Calculated properties

| Crystal | Symmetry | System | Theory | Remark | Result |
|---|---|---|---|---|---|
| ordered Ba$_{0.5}$Ca$_{1.5}$Si$_{5}$O$_{3}$N$_{6}$ | P1, #1 | - | DFT-r2SCAN | signs depend on the cell's orientation | linear EO (Pockels) coefficient r$_{62}$ -0.15 pm/V; linear EO (Pockels) coefficient r$_{21}$ 0.14 pm/V |
| BaPtO2 | Cmcm | - | r²SCAN shifted to the HSE06 gap | - | linear absorption coefficient (direct transitions, 589 nm) 5.0 per μm |
| Ag2 Hg1 S3 Se1 Sn1 | Cm, #8 | S vacancy, Wyckoff 4b, (x, y, z) = (0.36, 0.26, 0.24) | DD-RSH-CAM | further charges may be stable | (2+/0) defect level above the top of the valence band 0.36 eV; (2+/0) defect level below the bottom of the conduction band 0.65 eV |
| Cs3 Gd1 O8 V2 | P$\bar{3}$m1, #164 | - | r²SCAN + SOC | - | magnetocrystalline anisotropy energy per unit volume -0.018 MJ/m³; magnetocrystalline anisotropy energy -0.031 meV per magnetic atom |
| LaMn2Ir3 | P6/mmm | - | r²SCAN + SOC | - | La orbital magnetic moment (spin quantization axis along c) -0.035 μ_B |
| Li1 O4 Si1 Y1 | P2$_{1}$/c, #14 | electrons | r²SCAN + SOC | - | S (600 K, doping 1e+21 cm⁻³) -32 μV/K |
| Au1 Ba1 Ga3 | I4mm, #107 | - | DFT-r2SCAN | - | main component V$_{zz}$ of the EFG tensor at Au -5.18 ×10²¹ V/m²; (V$_{xx}$ − V$_{yy}$)/V$_{zz}$ at the Au site 0.00 |
| barium tetragermanate | P321, #150 | As on the Ge site, at (0.15, 0.66, 0.59), Wyckoff 6g, synthesis conditions most conducive to this defect | r²SCAN with HSE06 band edges | The perfect crystal gains by a distortion that a defect or a carrier set off in another calculation, so it is probably unstable at 0 K, and these numbers are for the undistorted form | E$_{form}$ at the VBM (q = 0) 1.64 eV |
| CsNaTiO3 | Cmcm | Ti on Na's site | r²SCAN with HSE06 band edges | - | (0/1−) defect level below the bottom of the conduction band 0.37 eV |
| Ge1 Hg1 O6 Te1 | P312, #149 | - | DFT-r2SCAN | - | main component V$_{zz}$ of the EFG tensor at Hg -6.18 ×10²¹ V/m²; (V$_{xx}$ − V$_{yy}$)/V$_{zz}$ at the Hg site 0.00; Hg quadrupolar coupling constant C$_{Q}$ (absolute value) 57.8 MHz; highest-frequency Hg NQR line 28.9 MHz |
| Ir1 Ni1 O6 Zn2 | P2$_{1}$/c, #14 | 193Ir Mössbauer spectrum | DFT-r2SCAN | - | quadrupolar splitting for Ir 2.25 mm/s; main component V$_{zz}$ of the EFG tensor at Ir 14.3 ×10²¹ V/m²; (V$_{xx}$ − V$_{yy}$)/V$_{zz}$ at the Ir site 0.35 |
| O8 P2 Sr1 Zr1 | P$\bar{1}$, #2 | Sr self-interstitial | r²SCAN with HSE06 band edges | further charges may be stable | unpaired electron number in the q = 0 state 2 |
| Au2 Cu1 | I4/mmm, #139 | 197Au Mössbauer spectrum | DFT-r2SCAN | - | quadrupolar splitting for Au 0.45 mm/s; main component V$_{zz}$ of the EFG tensor at Au 4.22 ×10²¹ V/m²; (V$_{xx}$ − V$_{yy}$)/V$_{zz}$ at the Au site 0.00 |
| As2 Co1 La1 Ni1 | P4/nmm, #129 | - | r²SCAN + SOC | - | La orbital magnetic moment (spin quantization axis along c) -0.005 μ_B; lanthanum orbital moment m$_{orb}$ for S ∥ a -0.008 μ_B |
| garnet-type calcium scandium germanate | - | at 600 kelvin | DFT-r2SCAN | - | frequency ω at which the normalized cumulative κ$_{L}$ reaches 50% 54 cm-1; frequency ω at which the normalized cumulative κ$_{L}$ reaches 90% 185 cm-1 |
| Au1 Ga1 Y2 | P4/mmm, #123 | - | DFT-r2SCAN | - | main component V$_{zz}$ of the EFG tensor at Au 1.96 ×10²¹ V/m²; (V$_{xx}$ − V$_{yy}$)/V$_{zz}$ at the Au site 0.00; Au quadrupolar coupling constant C$_{Q}$ (absolute value) 25.9 MHz; highest-frequency Au NQR line 12.9 MHz |